Simulation summary

When gaseous C2H5⁻ (singlet, anion of: ethyl radical) is calculated with ωB97X-D3(BJ) (remark: more diffuse functions might bind the anion more; the ion is at best metastable), the Hirshfeld charge on the CH2 group is -0.72 e and the Hirshfeld charge on the CH3 group is -0.28 e. We ran LC-ωPBE-D3(BJ)/SMD//B3LYP-D4 on the aqueous cleavage of the Si-N bond of Si(NHSiH3)2F-NHSiH3 (a cluster model of silicon nitride) by two HF (3 further explicit waters, etchant at 1 mol/L, its parts already together, an alternative to the lowest path found, associative path) (remark: this method missed its lab check; ωB97M-V's Si-N barriers are far below those from measured etch rates) and found that its Gibbs energy barrier at 25 °C (largest rise from the reactants or any minimum reached first) is 49.7 kJ/mol. When the reaction [S]* + SiH2I2 → I* + [S]SiH2I* at a full inhibitor layer of butanethiol (bound by BuSH → C4H9* + S* + ½ H2; 2.7 per nm²) on bare W(110) surface (supercell area of 1.48 nm²) is calculated with optB88-vdW//r2SCAN+rVV10 (remark: not checked against measurements), the transition-state energy (relative to the separated reactants) is -0.19 eV, the activation barrier (from the adsorbed state) is 0.53 eV, the reaction energy (from the separated reactants to the adsorbed products) is -0.57 eV and the reaction energy (from the separated reactants to the separated products) is 3.07 eV. We ran HSE06 on antisite Zn on the In sublattice (Zn_In) in indium gallium zinc oxide [P2/m, #10] (Ga and Zn ordered in rows, charge 0, spin 1/2, on the In site with 6 O at a mean 2.19 Å, about C2h symmetry, nucleus: Zn with 4 O at 1.97 to 2.00 Å, 2.0 Å from the atom with the most spin, mean of 4 alike) (remark: the isotropic part lacks core polarization) and found that its principal ⁶⁷Zn hyperfine value (smallest in size) is -7.02 MHz, its principal ⁶⁷Zn hyperfine value (middle in size) is -10.5 MHz and its principal ⁶⁷Zn hyperfine value (largest in size) is -11.3 MHz. We ran optB88-vdW//rev-vdW-DF2 on cyclo[C(CCH2)CHCHCHCH] adsorbed on Ni-terminated δ-Ni2Si(100) (axes b < a < c) (remark: the same calculation in rev-vdW-DF2 missed its lab check) and found that its adsorption energy (negative if bound) is -2.80 eV and its formation energy (against CH4(g) and H2(g)) is 7.29 eV. When a two-atom system of uncharged Li and Re in free space (lowest-energy state found, zero impact parameter, as a function of c.m. collision energy) is calculated with scalar-relativistic r2SCAN (remark: not checked against measurements; lacks spin-orbit coupling, which matters here), the distance of closest approach (at 1 eV) is 1.791 Å, the distance of closest approach (at 3 eV) is 1.590 Å, the distance of closest approach (at 10 eV) is 1.246 Å, the distance of closest approach (at 30 eV) is 0.990 Å and the distance of closest approach (at 100 eV) is 0.741 Å. We ran r2SCAN-D4//ωB97X-D3(BJ) on the gas-phase dissociative electron attachment e⁻ + Mo(SiMe3)F5 → Mo(SiMe3)F4 + F⁻ (remark: not checked against measurements; the neutral has a lower form) and found that its thermochemical threshold energy at 0 K is 0.69 eV. When the gas-phase dissociative electron attachment e⁻ + TMDSO → (CH3)2SiHOSiH(CH2)CH3 + H⁻ (parent molecule: 1,1,3,3-tetramethyldisiloxane) is calculated with CCSD(T)//ωB97X-D3(BJ) (remark: not checked against measurements), the thermochemical threshold energy at 0 K is 3.59 eV. When the ligand transfer F* + SiCl4 → Cl* + SiFCl3, which hands Cl to a top Ga atom (originally bonded to 3 F and 2 O; already with 1 Cl in place of as many F) on fluorinated β-Ga2O3(010), with 11.6 F per nm² (1.37 nm² cell) is calculated with transition-state theory on r2SCAN+rVV10 (remark: this method missed its lab check on barriers; a lower path may exist; the surface is metastable, as it has a lower form), the log10 of the rate of crossing the barrier in s⁻¹ (from the gas at 1 Torr, per free site, 150 °C) is -8.0, the log10 of the rate of crossing the barrier in s⁻¹ (from the gas at 1 Torr, per free site, 250 °C) is -6.2, the log10 of the rate of crossing the barrier in s⁻¹ (from the gas at 1 Torr, per free site, 350 °C) is -5.0, the log10 of the rate constant of crossing the barrier in s⁻¹ (from the adsorbed state, 150 °C) is -3.9, the log10 of the rate constant of crossing the barrier in s⁻¹ (from the adsorbed state, 250 °C) is -0.8 and the log10 of the rate constant of crossing the barrier in s⁻¹ (from the adsorbed state, 350 °C) is 1.4. When C15 Cr2Ti (geometry optimized at the r²SCAN level) is calculated with LAK, the product ρλ of resistivity and mean free path (constant mean free path) is 14.0 ×10⁻¹⁶ Ω m². When gaseous IrI2 (name: iridium diiodide) is calculated with binary-encounter-Bethe (BEB) theory on Hartree-Fock orbitals with an ωB97M-V threshold (remark: not checked against measurements; Hartree-Fock's electronic state may differ from DFT's), the total electron-impact ionization cross section at 70 eV is 14.8 Å², the total electron-impact ionization cross section at 100 eV is 13.8 Å², the total electron-impact ionization cross section at 200 eV is 10.4 Å², the total electron-impact ionization cross section at 500 eV is 5.89 Å² and the total electron-impact ionization cross section at 1000 eV is 3.52 Å². We ran r2SCAN with HSE06 band edges on Rh on the Ti site (Rh_Ti) in tetragonal perovskite barium metatitanate (remark: the perfect host is probably unstable at 0 K; less sure for a partly filled d or f shell; a charge may not be stable; the host's gap is unsure) and found that its transition level above valence band (+1/0) is 1.19 eV, its transition level below conduction band (+1/0) is 2.11 eV, its transition level above valence band (0/-1) is 1.33 eV and its transition level below conduction band (0/-1) is 1.97 eV. We ran r2SCAN on an O atom (bonded to 1 In and 2 Ga; 3.63 Å from the defect) (the lower in shift of 2 such) at an O vacancy holding two H (charge 0; as two H on metals; the missing O was bonded to 1 Ga and 3 Zn; nearest metals Zn at 1.7 Å, Zn at 1.9 Å, Zn at 1.9 Å, Ga at 2.4 Å and In at 3.5 Å) in amorphous In-Ga-Zn oxide (In:Ga:Zn = 1:2:1) (remark: not checked against measurements; a learned potential made the glass; includes a lasting rearrangement of the glass; with the core hole its sign may differ) and found that its initial-state O 1s binding-energy shift (relative to its element's mean in the defect-free film) is 0.05 eV and its initial-state O 1s binding-energy shift (relative to the same atom without the defect) is 0.34 eV. We ran rev-vdW-DF2 on atomic O adsorbed on Rh(111) precovered with 4.0 Cl per nm² (1.01 nm² cell) (remark: this method missed its lab check on clean surfaces) and found that its formation energy (against H2O(g) and H2(g)) is 0.55 eV and its change in adsorption energy from the clean surface (positive if weaker) is 0.34 eV. We ran r2SCAN on Al substituting for Zn, with H added, near the a-HfO2/a-InGaZn4O7 interface (in the amorphous InGaZn4O7, 0.1 Å away from interface 1) (remark: one site in one model; binding against interstitial H probably comes from the glass's unlike sites, not an attraction; not checked against measurements) and found that its binding energy (positive if bound) relative to interstitial H 5.8 Å into the amorphous InGaZn4O7 (Fermi level at mid-gap of amorphous InGaZn4O7) is 0.48 eV. We ran ωB97M-V//ωB97X-D3(BJ) on ligand exchange between Al(CH3)2Cl and SiH3N(CH3)2 to give Al(N(CH3)2)(CH3)Cl and SiH3CH3 in the gas phase (remark: not checked against measurements) and found that its reaction enthalpy at 298 K is -42.2 kJ/mol, its Gibbs energy of reaction at 100 °C and 1 bar is -32.9 kJ/mol, its Gibbs energy of reaction at 200 °C and 1 bar is -30.7 kJ/mol, its Gibbs energy of reaction at 300 °C and 1 bar is -28.4 kJ/mol and its Gibbs energy of reaction at 400 °C and 1 bar is -26.1 kJ/mol.